[DFT-r2SCAN] Ni6SnSb (space group P4/mmm): states at the Fermi level per eV per atom of its element (Ni 3d) = 0.47, states at the Fermi level per eV per atom of its element (Sn 5s) = 0.006, states at the Fermi level per eV per atom of its element (Sn 5p) = 0.24, states at the Fermi level per eV per atom of its element (Sb 5s) = 0.008, states at the Fermi level per eV per atom of its element (Sb 5p) = 0.35
[DFT-r2SCAN] Hf3AuGa3 (space group C2/m, no. 12): states at the Fermi level per eV per atom of its element (Hf 5d) = 1.09, states at the Fermi level per eV per atom of its element (Au 5d) = 0.17, states at the Fermi level per eV per atom of its element (Ga 4s) = 0.011, states at the Fermi level per eV per atom of its element (Ga 4p) = 0.18
[DFT-r2SCAN] Ni4Cu2Zn (space group C2/m, no. 12): states at the Fermi level per eV per atom of its element (Ni 3d) = 1.00, states at the Fermi level per eV per atom of its element (Cu 3d) = 0.15, states at the Fermi level per eV per atom of its element (Zn 3d) = 0.012
[DFT-r2SCAN] MgMnRh4Al2 (space group P4/mmm): states at the Fermi level per eV per atom of its element (Mn 3d) = 0.39, states at the Fermi level per eV per atom of its element (Rh 4d) = 0.55, states at the Fermi level per eV per atom of its element (Al 3p) = 0.16